LuPtSn (P-62m): calculated and measured properties

### Lattice constant a
| source | value | notes |
|---|---|---|
| DFT-PBE | 7.467 Å | calculated |
| DFT-r2SCAN | 7.406 Å | calculated |
| lab | 7.382 Å | Fe2P type |

### Lattice constant c
| source | value | notes |
|---|---|---|
| DFT-PBE | 3.967 Å | calculated |
| DFT-r2SCAN | 3.952 Å | calculated |
| lab | 3.902 Å | Fe2P type |